1. SnGaBaH in P3m1, bismuth atom occupying a tin lattice site (Bi_Sn), sublattice concentration 1/9: r2SCAN-L (remark: doubtful: it includes the strain energy of another functional's geometry) substitution energy 0.24 eV
2. Ga3In5Te4Se4 in P3m1, arsenic atom occupying a selenium lattice site (As_Se) (site 2 of 4), sublattice concentration 1/12: BLYP+D3(BJ) (remark: doubtful: it includes the strain energy of another functional's geometry) substitution energy 1.10 eV
3. Mo2WSe2Te4 in P-6m2, phosphorus atom occupying a tellurium lattice site (P_Te) (site 2 of 2), sublattice concentration 1/16: r2SCAN+rVV10 substitution energy 0.51 eV
4. Al3Cu2 in P-3m1, zirconium atom occupying a copper lattice site (Zr_Cu), sublattice concentration 1/18: DFT-HSE06 substitution energy 1.43 eV
5. Cu2Ag3 in R-3m, lead atom occupying a silver lattice site (Pb_Ag) (next to 12 Ag), sublattice concentration 1/21: r2SCAN+rVV10+SOC (remark: doubtful: it includes the strain energy of another functional's geometry) substitution energy 0.65 eV
6. CoTiSi in P31m, rhodium atom occupying a silicon lattice site (Rh_Si) (next to 6 Co and 3 Ti), sublattice concentration 1/9: DFT (LDA) (remark: doubtful: it includes the strain energy of another functional's geometry) substitution energy 2.04 eV
7. Ta5S8, tungsten atom occupying a tantalum lattice site (W_Ta) (site 1 of 3) in a sheet, sublattice concentration 1/10: SevenNet-0 (machine-learned potential) substitution energy 1.14 eV
8. Pt3Al in P4/mbm, Hf substituting for Al, 1 in 8: DFT-PBEsol substitution energy -1.41 eV
9. Al4In2N5As in P3m1, lead atom occupying an indium lattice site (Pb_In) (site 2 of 2), sublattice concentration 1/8: MS-PBEl (remark: doubtful: it includes the strain energy of another functional's geometry) substitution energy 2.29 eV
10. gamma-InSe, iron atom occupying a selenium lattice site (Fe_Se) (site 1 of 2), sublattice concentration 1/14: SevenNet-l3i5 (machine-learned potential) (remark: doubtful: it includes the strain energy of another functional's geometry) substitution energy 3.39 eV
11. AlLi5S4 in P21/m, magnesium atom occupying an aluminum lattice site (Mg_Al), sublattice concentration 1/4: DFT-PBEsol substitution energy 1.66 eV
12. AuCoRh2La6 in R3, platinum atom occupying a rhodium lattice site (Pt_Rh) (next to 1 Au and 6 La), sublattice concentration 1/8: DFT-PBEsol substitution energy -0.69 eV
13. CdMg2Te3 in Cc, bismuth atom occupying a tellurium lattice site (Bi_Te) (site 1 of 3), sublattice concentration 1/18: DFT-r2SCAN substitution energy 2.53 eV
14. Al2FeB2 in P4/mbm, germanium atom occupying an aluminum lattice site (Ge_Al), sublattice concentration 1/16: MACE-MPA-0 (machine-learned potential) substitution energy 1.89 eV
15. BaSr2S3 in Immm, Cl substituting for S (site 1 of 2), 1 in 15: SevenNet-0 (machine-learned potential) substitution energy -0.58 eV
16. Y2SrO4 in Cmcm, calcium atom occupying a strontium lattice site (Ca_Sr), sublattice concentration 1/4: DFT-r2SCAN substitution energy -0.06 eV